DFT results

Formula  Symmetry  Method  Bulk modulus [GPa]
hexagonal copper germanide (Cu3Ge)  P6_3/mmc  PBEsol  149